Compound	Theory	Remark	E_diss at 0 K [eV]
gas-phase dissociation MoH2Cl4⁺ (in loosely held pieces) → MoHCl4 + H⁺	ωB97M-V//ωB97X-D3(BJ)	not checked against measurements	7.65